Crystal, Symmetry, System, Theory, Result
Pb2HfTiO6, Pmm2, +0.8% biaxial strain in the (001) plane, PBEsol, d_max from Hf to its first coordination shell 2.173 angstrom; out-of-plane strain normal to (001) -0.908 %
HfZrTi2Si4, Pm, +3% uniaxial strain along [001], PBE, d_max from Hf to its first coordination shell 2.879 angstrom; mean lateral strain ε_lat -0.832 %
HfWO5, Pmn21, -1% biaxial strain in the (100) plane, r²SCAN, d_max from Hf to its first coordination shell 2.096 angstrom; out-of-plane strain normal to (100) 0.642 %
HfTi7Si8, Pm, +0.5% uniaxial strain along [010], r²SCAN, d_max from Hf to its first coordination shell 2.816 angstrom; mean lateral strain ε_lat -0.141 %
Hf3CoNiSi3, "Amm2, #38", biaxially strained by +1.6% in the (001) plane, PBE, d_max from Hf to its first coordination shell 3.508 angstrom; out-of-plane strain normal to (001) -1.841 %
HfZrN2, "Pmmn, #59", biaxially strained by -2% in the (001) plane, r²SCAN, d_max from Hf to its first coordination shell 2.249 angstrom; out-of-plane strain normal to (001) 1.076 %
MgHfTiO5, "Amm2, #38", -, PBEsol, d_max from Hf to its first coordination shell 2.213 angstrom
Sc2Hf5ZrN2, "Amm2, #38", biaxially strained by -1.5% in the (100) plane, PBEsol, d_max from Hf to its first coordination shell 2.379 angstrom; out-of-plane strain normal to (100) 1.105 %